First-principles data

Ba<sub>3</sub>As<sub>2</sub>S<sub>8</sub> (space group P-3m1), (0001) plane strained biaxially by -0.75% / DD-r²SCANH / computed E<sub>gap</sub> 2.67 eV
Ca<sub>2</sub>AlGaN<sub>2</sub> (space group P4mm), lattice fixed to that of Ca<sub>2</sub>InGaN<sub>2</sub> / DFT (LDA) (remark: doubtful: the k-mesh, or the interpolation on it, may be too coarse) / electronic density of states near the Fermi level (within about 0.2 eV) 0.142 states/eV per atom